HSE06 (relaxed in HSE06) run on oxygen vacancy in low-density amorphous InGaZnO4 (5.53 g/cm³), 168-atom model no. 8 (remark: a learned potential made the glass; not checked against measurements; the RPA puts such levels lower in energy) finished: defect level +2/0 below EC (positive = below the CBM), with each charge state at its minimum-energy site = 0.17 eV